Computed values

We ran PBEsol ΔSCF on r2SCAN+rVV10 geometries on an F atom (bonded to 2 Hf of the surface) of reacted ClF3 (split into ClF2 (on Hf) and F (on Hf)) on am-HfO₂ with a surface F concentration of 6.7 at./nm² (adsorption density 0.84 nm⁻²) (remark: not checked against measurements; one small patch, and a learned potential made the glass; the surface is metastable, as it has a lower form; other products may be lower) and found that its core-level F 1s binding-energy shift relative to F bonded to Cl in gaseous ClF₃, a mean over 3 such atoms is -3.20 eV.